First-principles data

## Sr2HfTiO6 in Amm2
r²SCAN results
volume: 13 Å³/atom

## In2PSb in R3m, at 2 GPa
GGA-PBE results
volume: 30 Å³/atom

## ordered Cd$_{0.5}$Zn$_{0.5}$S in #156, +1% biaxial strain parallel to (10-10)
HSE06@PBE results
computed band gap: 2.2 eV

## Sn3GeO8 in Cmmm
GGA-PBE results
longest distance from Sn to its first shell of neighbours: 2.103 Å

## SnCSi in C2/m
PET-OMat-S (machine-learned potential) results
volume: 17 Å³/atom

## wurtzite SnC, -0.75% biaxial strain parallel to (0001)
PBE0@PBE results
computed band gap: 2.2 eV

## TiMoN$_{2}$ in #25
DFT-LDA results
remark: without LO-TO splitting
top optical phonon: 645 cm-1

## MgAg2In in Fm-3m, -1.5% uniaxial strain along [111]
PBE+D3 results
energy relative to the unstrained cell: 1.599 meV/atom
uniaxial stress, positive in tension: -1.777 GPa

## MgBr2 in R-3m
revPBE+D3 results
volume: 27 Å³/atom

## Al$_{2}$AsPO$_{8}$ in #82, +2.4% biaxial strain parallel to (001)
GGA-PBEsol results
strain normal to the (001) plane: -1.345 %

## ordered LiFeP$_{0.5}$As$_{0.5}$ in #99, AFM stacking of FM (110) layers
GGA-PBE results
density: 4.580 g/cm³
mean distance to the nearest neighbour: 2.392 Å

## WSb in P63/mmc
GGA-PBEsol results
density: 12.01 g/cm³
lattice constant a: 4.355 Å
lattice constant c: 5.147 Å

## ordered Si$_{0.5}$Ge$_{2.5}$N$_{4}$ in #6, under uniaxial strain of +1.5% in the [001] direction
r²SCAN results
mean electron mass: 0.29 m_e

## alpha-quartz SiO$_{2}$ in #154
HSE06@PBE results
computed band gap: 7.5 eV
experiment: band gap = 9.0 eV (quartz, approximate)

## Hf$_{2}$SnS$_{6}$, ultrathin sheet
DFT-LDA results
electron affinity: 5.7 eV

## TaNbP2 in Pc, Pc order with 38% unlike pairs
TPSS results
computed band gap: 0.0 eV